DFT results

[HSE06] Ag2RbCl3 (space group Immm): atomic volume = 27.8 A^3/atom